With r²SCAN+rVV10, we obtain for intermetallic BaMgZnBi₂ (space group P3m1, #156) an enthalpy of formation of -0.6 eV atom⁻¹.
With DFT-r2SCAN, we obtain for palladium silicide (Pd₅Si) (space group C2/m, #12) an enthalpy of formation of -0.4 eV atom⁻¹.